First-principles data

* reaction Mo(PhEt)2* → Mo(cyclo[C(CHCH3)CHCHCHCHCH])(PhEt)* + H* on Mo(110) precovered with 4.6 O per nm², 1.75 nm² cell, PhEt: ethylbenzene: rev-vdW-DF2 (remark: this method missed its lab check on clean surfaces' barriers) transition-state energy relative to the adsorbed reactant 0.25 eV, difference in gas-referenced transition-state energy between the covered and clean surfaces (covered − clean) 0.21 eV
* reaction Ru(C2H5)Cp(CO)2* → Ru(CH3CH)Cp(CO)2* + H* on Ru(0001) precovered with 7.5 H per nm², slab area 1.59 × 10⁻¹⁴ cm² per cell: r²SCAN+rVV10//rev-vdW-DF2 (remark: the same calculation in rev-vdW-DF2 missed its lab check on clean surfaces' barriers) transition-state energy relative to the adsorbed reactant 0.24 eV, Ea,app (from the gas-phase reactant) -2.84 eV, difference in gas-referenced transition-state energy between the covered and clean surfaces (covered − clean) 0.22 eV